First-principles data

* IrAl (space group Pm-3m): r2SCAN Bader charge of Ir (on the site beside 8 Al and 6 Ir) -2.25 e, Bader charge of Al (on the site beside 8 Ir and 6 Al) 2.25 e
* lone Ir atom on a substrate-free pristine 1H-MoS2 single layer, where the adatom comes to rest: r²SCAN+rVV10 net Bader charge of Ir 0.20 e, Ir magnetic moment (Hirshfeld) 0.57 μ_B, net spin moment 1 μ_B, shortest Ir–S distance d_min 2.22 Å, shortest Ir–Mo distance d_min 2.67 Å
* adsorbate-free Ir(111), surface Ir atom (bonded to 9 Ir, and to N of the adsorbate; 0.1 Å above the adsorbate-free surface's top heavy atom; one of 3 alike) beside intact adsorbed NH, surface coverage 0.98 nm⁻²: r²SCAN on r²SCAN+rVV10 geometries Bader charge on Ir in the ground state 0.15 e, Bader charge on core-ionised Ir, counting the hole's positive charge -0.01 e
* Cu (space group Fm-3m), substitutional iridium dopant: r2SCAN Ir Bader charge -0.66 e, Ir magnetic moment 0.0 μ_B, V_rel 3.9 Å^3, closest Ir-Cu contact 2.56 Å
* Ir adatom on free-standing DV-graphene, where the adatom comes to rest: r²SCAN+rVV10 net Bader charge of Ir 0.68 e, Ir magnetic moment (Hirshfeld) 0.49 μ_B, net spin moment 1 μ_B, shortest Ir–C distance d_min 1.99 Å
* iridium in place of an ruthenium atom in amorphous Ru37Ta37N26, mean value over the sites sampled: r2SCAN (remark: a learned potential made the glass) net Bader charge of Ir -0.95 e, volume of the Bader basin of Ir 18.5 Å^3, atomic magnetic moment of Ir 0.0 μ_B, nearest-neighbour distance from Ir 2.30 Å
* iridium in place of an nickel atom in amorphous Ni50Zr50, mean value over the sites sampled: r2SCAN (remark: a learned potential made the glass) net Bader charge of Ir -2.26 e, volume of the Bader basin of Ir 25.9 Å^3, atomic magnetic moment of Ir 0.0 μ_B, nearest-neighbour distance from Ir 2.62 Å
* Rh (space group Fm-3m), Rh-site Ir at the (111) ISF: r2SCAN QTAIM charge of Ir in the site adjacent to the fault plane -0.16 e, d_min(Ir–X) at the site nearest the fault plane, X = any neighboring atom 2.679 Å, QTAIM charge of Ir at a site remote from the fault -0.15 e, shortest interatomic distance to Ir at a site far from the fault 2.684 Å, V_rel (far from the fault) 0.4 Å^3
* one Ir atom on free-standing monolayer 1H-TaS2 with two S vacancies, one in each face and as close as they can be, where it lands: rev-vdW-DF2 net Bader charge of Ir -0.91 e, Ir magnetic moment (Hirshfeld) 0.00 μ_B, net spin moment 0 μ_B, shortest Ir–Ta distance d_min 2.45 Å
* Ir interstitial in a-Al2O3, charge: 0, configurational average over supercells: r2SCAN (remark: a learned potential made the glass) QTAIM charge of Ir at the start of migration -0.30 e, total magnetization at the starting point of the migration path 1 μ_B, first-neighbor distance of Ir at the starting point of the migration path 2.01 Å, strain energy of the glass in the initial state of migration 3.11 eV
* Ir interstitial in a-W64B20N16, relaxed from the largest voids, site-averaged: r2SCAN (remark: a learned potential made the glass) QTAIM charge of Ir at the equilibrium position -0.90 e, Bader volume of Ir at its equilibrium site 17.4 Å^3, magnetic moment of Ir at its equilibrium site 0.0 μ_B, separation of the iridium atom from its closest neighbor in the relaxed state 2.08 Å